DFT results

isolated slab with 8 metal-atom layers built from bulk ferroelectric Pca21 HfO2 in the (101) orientation, P ∥ c, 3 × (O → 2 F) per face, 36 Å² cell by r2SCAN+rVV10 (remark: not checked against measurements) => parent bulk phase energy with the monoclinic (P21/c) bulk set to zero 44.8 meV per cation